{"compound": "tetragonal (P42/nmc) ZrO2 with La on 12.5% of the cation sites and Mo on 6.25% of the cation sites", "system": "stress-free, one quasi-random Zr26La4Mo2O64 cell", "method": "r²SCAN+rVV10", "remark": "this method missed its lab check; the tetragonal cell is distorted, and is tetragonal only on average", "average low-frequency dielectric constant at constant strain": 46.8, "smallest principal component of the clamped static dielectric tensor": 23.1, "intermediate principal value of the clamped static dielectric tensor": 45.5, "largest principal static εr at constant strain": 71.8}
{"compound": "tetragonal P42/nmc Hf0.5Zr0.5O2 with Na substituting 6.25% of the cation sites and charge-compensating vacancies on 4.69% of the O sites", "system": "fully relaxed Hf15Zr15Na2O61 supercell, one special quasi-random structure", "method": "PBEsol", "remark": "the same calculation in r2SCAN+rVV10 missed its lab check; the tetragonal cell is distorted, and is tetragonal only on average; linear only in small fields", "average low-frequency dielectric constant at constant strain": 30.0, "smallest principal component of the clamped static dielectric tensor": 27.8, "intermediate principal value of the clamped static dielectric tensor": 29.7, "largest principal static εr at constant strain": 32.5}